Simulation summary

the reaction CH3* → CH2* + H* on Ru(10-11) by rev-vdW-DF2 (remark: not checked against measurements) => ΔE of reaction with adsorbates at infinite separation -0.28 eV
loss of one Cl atom from adsorbed SiCl2I2 to the surface, forming SiClI2* and Cl*, on Si-terminated CoSi2(111) by optB88-vdW//rev-vdW-DF2 (remark: not checked against measurements) => ΔE of reaction with adsorbates at infinite separation -0.80 eV